## Cd2TeS (P4/mmm)
HSE06 results
theoretical band gap: 0.00 eV

## KBiO2 (R-3m)
HSE06@PBE results
theoretical band gap: 1.87 eV

## Ca2ZrSnO6 (P4/mmm)
GW (G0W0 from PBE) results
theoretical band gap: 4.06 eV

## InB5N6 (P-62m)
GFN1-xTB (tight binding) results
remark: doubtful: it relaxed to a cell whose proportions differ from the given one's by over 8%
theoretical band gap: 2.22 eV

## WC-type VN (P-6m2), at 9 GPa
PBEsol results
theoretical band gap: 0.00 eV
expt.: VN (NaCl type, Fm-3m) at ambient pressure: band gap = 0 eV (a metal, no gap)

## SbAlP2 (P-4m2)
RPBE results
theoretical band gap: 0.00 eV

## Bi3SbTe6, two-dimensional crystal, +1.5% biaxial strain in its plane
HSE06 results
theoretical band gap: 1.16 eV

## In8PAs7 (Pm)
HSE06 results
theoretical band gap: 0.27 eV